{"formula": "gas-phase dissociation In(O)Me⁻ → InMe + O⁻", "xc": "ωB97M-V//ωB97X-D3(BJ)", "remark": "not checked against measurements", "0 K dissociation energy [eV]": 2.62}
{"formula": "Al(ads) on Ru(0001)", "xc": "rev-vdW-DF2", "q_ads (Bader) [e]": 1.02, "ΔΦ_ads at an area of 1.02 nm² per adsorbate [eV]": -0.40, "maximum harmonic vibrational wavenumber of the adsorbate [cm-1]": 295}
{"formula": "gas-phase reaction CH2CCHCCH → CHCCHCCH + H", "xc": "a collision-limit estimate on CCSD(T)//PBE0-D3(BJ) with Lindemann falloff", "remark": "not checked against measurements", "log₁₀ kub (s⁻¹), upper bound at T = 300 °C and p(N₂) = 100 Pa": -15.9}
{"formula": "free-standing (111) slab of polar orthorhombic (Pca21) ZrO₂ with 3 cation layers", "case": "c-axis polarization, per 46 Å² cell: 1 extra OH⁻ on the positive side, 1 extra H⁺ on the negative side", "xc": "r2SCAN+rVV10", "remark": "not checked against measurements", "cation-plane spacing d(1–2), numbered inwards from the face at the positive end of the polarisation [Å]": 2.982, "cation-plane spacing d(2–3), numbered inwards from the face at the positive end of the polarisation [Å]": 2.948}
{"formula": "dissociative electron ionisation of an isolated In(NH₂)₂ molecule into In(NH₂)⁺, neutral NH₂ and 2 outgoing electrons", "xc": "PBE0-D3(BJ)//ωB97X-D3(BJ)", "remark": "not checked against measurements", "0 K thermochemical limit for the reaction [eV]": 9.02}
{"formula": "electron-induced cleavage of a free GeH₂(C₂H₄) molecule into neutral GeH₂, the C₂H₄⁺ fragment ion and 2 outgoing electrons", "xc": "CCSD(T)//ωB97X-D3(BJ)", "remark": "not checked against measurements", "0 K thermochemical limit for the reaction [eV]": 11.17}
{"formula": "clean Mo(110) surface", "case": "pentakis(dimethylamido)tantalum adsorbed, 1.12 nm² supercell", "xc": "RPBE//r2SCAN+rVV10", "remark": "not checked against measurements; the adsorbed molecule has a nearly broken bond", "molecular E_ads, negative for exothermic adsorption [eV]": 1.70}
{"formula": "gas-phase reaction Mg(acac)2(NHMe2) → Mg(acac)2 + HNMe2", "case": "acac: acetylacetonato", "xc": "a collision-limit estimate on CCSD(T)//PBE0-D3(BJ)", "remark": "not checked against measurements", "log10(k∞,max/s⁻¹) at 200 °C": 10.2, "log10(k∞,max/s⁻¹) at 300 °C": 11.5, "log10(k∞,max/s⁻¹) at 400 °C": 12.5}
{"formula": "clean (001) face of TiSi₂ in the C54 structure", "case": "C atom (bonded to H, 2 C and Mg, and to Ti of the surface) of intact adsorbed MgCp2, adsorption density 0.64 nm⁻²", "xc": "r2SCAN ΔSCF on r2SCAN+rVV10 geometries", "remark": "its lab check passed, but had no case like this; the thin slab distorts; the surface is metastable, as it has a lower form; partly dissociated, with a bond stretched by over 18%", "C 1s core-electron binding energy (CEBE) from EF on a scale anchored to one measured line [eV]": 284.46}
{"formula": "dissociative electron ionisation of an isolated GaH₂ molecule giving neutral GaH, H⁺ and 2 outgoing electrons", "xc": "B2GP-PLYP-D3(BJ)//ωB97X-D3(BJ)", "remark": "not checked against measurements", "0 K thermochemical limit for the reaction [eV]": 15.21}
{"formula": "solution-phase equilibrium C₂H₂N₃⁻ + [Cu(H₂O)₆]²⁺ ⇌ [Cu(C₂H₂N₃)(H₂O)₄]⁺ + 2 H₂O (solvent: water)", "case": "ligand, in any protonation state: 1,2,3-triazole", "xc": "LC-ωPBE-D3(BJ)/SMD//B3LYP-D4 with no outer waters", "remark": "the same calculation in ωB97M-V/SMD missed its lab check; the method's mean absolute error on like measurements is 8.8 log units", "log10 of the stability constant at 25 °C": 16.7}
{"formula": "vacant O site with 2 additional F near the a-SiO₂/a-InGaZnO₄ interface (model #2)", "case": "depth in a-InGaZnO₄ = 3.2 Å, relative to interface 1", "xc": "HISS", "remark": "one site in one model; includes a wider rearrangement of the stack; not checked against measurements", "Eb relative to 2 free F atoms (positive if bound), at fixed charge q = 0 [eV]": 9.86, "Eb relative to 2 free F atoms (positive if bound), EF at the CBM of a-InGaZnO₄ [eV]": 9.86}
{"formula": "LaSn", "sg": "Cmcm, #63", "case": "r2SCAN-relaxed structure, c < a < b", "xc": "HSE06 + Boltzmann transport with a constant mean free path", "remark": "the same calculation in r2SCAN missed its lab check; so anisotropic that a polycrystal's value can lie far from the mean", "295 K Hall concentration (unsigned, from the mean Hall coefficient) [×10²² cm⁻³]": 1.85, "Hall mobility μH at 295 K per nanometer of mean free path [cm²/(V s)]": 1.44}
{"formula": "OH-terminated amorphous SiO₂ (4.1 OH nm⁻²)", "case": "reaction [C6H14Si]H* + RuO4 → [C6H14Si]ORuO2(OH)* at a full inhibitor layer of butyl(dimethylamino)dimethylsilane (bound by SiMe2(nBu)(NMe2) + H* → SiC6H15* + C2H7N; 2.1 per nm²), 1.45 nm² supercell", "xc": "HSE06-D3(BJ)//r2SCAN+rVV10", "remark": "not checked against measurements; its electronic state is in doubt; one patch of a glass that a learned potential made; the slab has a lower form", "saddle-point energy relative to the isolated reactants [eV]": 0.38, "ETS − EIS, with the adsorbed state as initial state (IS) [eV]": 1.01}
{"formula": "amorphous InGaZnO4 (cooled at 270 K/ps)", "case": "O atom (bonded to 2 In and 2 Zn; 3.84 Å from the defect) at interstitial H (charge -1; as a hydroxyl; nearest metals Zn at 2.4 Å, Zn at 2.5 Å, Ga at 2.5 Å, Zn at 2.9 Å and Zn at 3.1 Å)", "xc": "LAK on r2SCAN geometries", "remark": "such values missed their lab check; a learned potential made the glass; metals trap two of the electrons, and in HSE06 such forms are almost never as stable as charge +1", "¹⁷O quadrupole coupling C_Q (eQV_zz/h) [MHz]": -3.37}
{"formula": "aqueous cleavage of the Ge-O bond of GeH2(GeH3)-OH (a cluster model of germanium) by F⁻", "case": "3 added explicit waters, c(etchant) = 1 mol/L, associative path instead of the lowest path located", "xc": "ωB97M-V/C-PCM//B3LYP-D4", "remark": "this method missed its lab check; rough, as a constrained structure stands in for a saddle", "free energy of activation ΔG_act (25 °C, max. rise from reactants or any prior minimum) [kJ/mol]": 93.2}